Calculated properties

Formula; Theory; Remark; Result
junction between In0.0625Al0.1875Ga0.75N and GaN, (0001) orientation, at the in-plane lattice constant of GaN; HSE06 + SOC; this method failed a lab check: barrier for holes; valence-band offset (In0.0625Al0.1875Ga0.75N minus GaN) -0.0514 eV
In0.125Al0.875N/GaN on In0.125Al0.875N(10−10); HSE06 + SOC; this method failed a lab check: barrier for holes; valence-band offset (In0.125Al0.875N minus GaN) -0.578 eV
junction between LaInO3 and La0.5Bi0.5ScO3, (001) orientation, at the in-plane lattice constant of LaInO3; a dielectric-dependent hybrid + SOC; -; "valence-band offset (LaInO3 minus La0.5Bi0.5ScO3) -0.476 eV; computed band gap Eg of LaInO3 4.78 eV; computed band gap Eg of La0.5Bi0.5ScO3 3.86 eV"
junction between In0.1875Al0.1875Ga0.625P and Ge, (110) orientation, at the in-plane lattice constant of Ge; HSE06 + SOC; -; "valence-band offset (In0.1875Al0.1875Ga0.625P minus Ge) -1.05 eV; computed band gap Eg of In0.1875Al0.1875Ga0.625P 2.07 eV; computed band gap Eg of Ge 0.716 eV"
junction between β-AlGaO3 and β-Al0.5Ga1.5O3, (001) orientation, at the in-plane lattice constant of β-AlGaO3; a dielectric-dependent hybrid + SOC; this method failed a lab check: barrier for holes; valence-band offset (β-AlGaO3 minus β-Al0.5Ga1.5O3) -0.157 eV
junction between GaSb and Cd0.625Mg0.375Se, (110) orientation, at the in-plane lattice constant of GaSb; HSE06 + SOC; -; "valence-band offset (GaSb minus Cd0.625Mg0.375Se) 1.83 eV; computed band gap Eg of GaSb 0.593 eV; computed band gap Eg of Cd0.625Mg0.375Se 2.01 eV"
junction between β-In0.25Ga1.75O3 and β-Al0.5In0.5GaO3, (010) orientation, at the in-plane lattice constant of β-Ga2O3; a dielectric-dependent hybrid + SOC; this method failed a lab check: barrier for holes; valence-band offset (β-In0.25Ga1.75O3 minus β-Al0.5In0.5GaO3) -0.257 eV
junction between Al0.3125Ga0.6875N and Al0.125Ga0.875N, (0001) orientation, at the in-plane lattice constant of ZnO; HSE06 + SOC; this method failed a lab check: barrier for holes; valence-band offset (Al0.3125Ga0.6875N minus Al0.125Ga0.875N) -0.101 eV
junction between Ge0.9375Sn0.0625 and GaAs0.875Sb0.125, (110) orientation, at the in-plane lattice constant of GaAs; HSE06 + SOC; -; "valence-band offset (Ge0.9375Sn0.0625 minus GaAs0.875Sb0.125) 0.505 eV; computed band gap Eg of Ge0.9375Sn0.0625 0.483 eV; computed band gap Eg of GaAs0.875Sb0.125 1.07 eV"
junction between ZnO and Mg0.125Cd0.0625Zn0.8125O, (10−10) orientation, at the in-plane lattice constant of ZnO; HSE06 + SOC; this method failed a lab check: barrier for holes; valence-band offset (ZnO minus Mg0.125Cd0.0625Zn0.8125O) 0.0673 eV
junction between La0.5Bi0.5Al0.5Sc0.5O3 and YScO3, (001) orientation, at the in-plane lattice constant of KTaO3; a dielectric-dependent hybrid + SOC; -; "valence-band offset (La0.5Bi0.5Al0.5Sc0.5O3 minus YScO3) 0.650 eV; computed band gap Eg of La0.5Bi0.5Al0.5Sc0.5O3 3.94 eV; computed band gap Eg of YScO3 6.53 eV"
AlP0.25Sb0.75/Hg0.3125Mg0.6875Se on AlP0.25Sb0.75(110); HSE06 + SOC; -; "valence-band offset (AlP0.25Sb0.75 minus Hg0.3125Mg0.6875Se) 1.34 eV; computed band gap Eg of AlP0.25Sb0.75 1.37 eV; computed band gap Eg of Hg0.3125Mg0.6875Se 1.92 eV"